Simulation summary

Compound; Space group; Functional; Result
RaAu2F12; P-4m2; r²SCAN+rVV10; "mean Bader charge (Ra) 1.81 e; mean Bader charge (Au) 2.18 e; mean Bader charge (F) -0.52 e"
MgMnV(PO4)2F2; P1; r²SCAN+U; "mean Bader charge (Mg) 1.78 e; mean Bader charge (Mn) 1.64 e; mean Bader charge (V) 2.35 e; mean Bader charge (P) 3.89 e; mean Bader charge (O) -1.50 e; mean Bader charge (F) -0.76 e"
Ba-Ga-Al compound Ba2GaAl2; C2/m; DFT-r2SCAN; "mean Bader charge (Ba) 1.14 e; mean Bader charge (Ga) -1.70 e; mean Bader charge (Al) -0.29 e"
HfPdAgZn; F-43m; DFT-r2SCAN; "mean Bader charge (Hf) 1.73 e; mean Bader charge (Pd) -1.13 e; mean Bader charge (Ag) -0.72 e; mean Bader charge (Zn) 0.13 e"
Gd-Rh-In compound GdRh2In; P4/mmm; DFT-r2SCAN; "mean Bader charge (Gd) 1.45 e; mean Bader charge (Rh) -0.89 e; mean Bader charge (In) 0.33 e"
RbCrP2Se4S3; C2; r²SCAN+rVV10; "mean Bader charge (Rb) 0.86 e; mean Bader charge (Cr) 1.31 e; mean Bader charge (P) 0.98 e; mean Bader charge (Se) -0.46 e; mean Bader charge (S) -0.76 e"
Sr3Sc2O5Cl2; I4/mmm; DFT-r2SCAN; "mean Bader charge (Sr) 1.61 e; mean Bader charge (Sc) 2.03 e; mean Bader charge (O) -1.45 e; mean Bader charge (Cl) -0.83 e"
Y-Ni-Zn-Al compound YNi4ZnAl2; R-3m; DFT-r2SCAN; "mean Bader charge (Y) 1.69 e; mean Bader charge (Ni) -1.28 e; mean Bader charge (Zn) 0.16 e; mean Bader charge (Al) 1.64 e"
Ra3Mn2RuO9 (radium manganese ruthenium oxide); R3m; r²SCAN+U; "mean Bader charge (Ra) 1.66 e; mean Bader charge (Mn) 1.92 e; mean Bader charge (Ru) 1.78 e; mean Bader charge (O) -1.18 e"
SrYSi2; Amm2; DFT-r2SCAN; "mean Bader charge (Sr) 1.24 e; mean Bader charge (Y) 1.49 e; mean Bader charge (Si) -1.37 e"
HgAu2F8 (mercury gold fluoride); P4/mcc; DFT-r2SCAN; "mean Bader charge (Hg) 1.44 e; mean Bader charge (Au) 1.57 e; mean Bader charge (F) -0.57 e"
Pt-Cu-Zn compound PtCu2Zn5; I4/mmm; DFT-r2SCAN; "mean Bader charge (Pt) -1.08 e; mean Bader charge (Cu) -0.17 e; mean Bader charge (Zn) 0.28 e"
Re-Tc compound Re3Tc; P63/mmc; DFT-r2SCAN; "mean Bader charge (Re) -0.03 e; mean Bader charge (Tc) 0.09 e"
Ba4SiI3; P2/c; r²SCAN+rVV10; "mean Bader charge (Ba) 1.24 e; mean Bader charge (Si) -2.20 e; mean Bader charge (I) -0.92 e"
La-Cu-Sn compound La5Cu2Sn; I4/mcm; DFT-r2SCAN; "mean Bader charge (La) 0.97 e; mean Bader charge (Cu) -1.44 e; mean Bader charge (Sn) -1.97 e"
Rb2ThRe2N6 (rubidium thorium rhenium nitride); C2/m; DFT-r2SCAN; "mean Bader charge (Rb) 0.84 e; mean Bader charge (Th) 2.67 e; mean Bader charge (Re) 1.80 e; mean Bader charge (N) -1.32 e"